Within r2SCAN+U, Ba2O6UZr (C2/m) is found to have a cell volume per atom of 16.1 Å³/atom.
O5ScTi2 (Cc) was studied in r2SCAN+U shifted to the HSE06 gap, where its theoretical absorption onset energy minus bandgap equals 0.10 eV, its direct absorption onset at α = 10 μm⁻¹ equals 1.72 eV, its direct optical absorption coefficient α at λ = 589 nm equals 15 per μm and its η_max of an ideal 0.5 μm thick solar cell (direct transitions only) equals 28.4 %.
CoMgO2 (P21/m) was studied in HSE06, where its theoretical Eg^dir equals 4.04 eV.
Within r²SCAN, AgIn4Mg3 (C2/m) is found to have a density of states at the Fermi energy of 0.39 per eV per atom.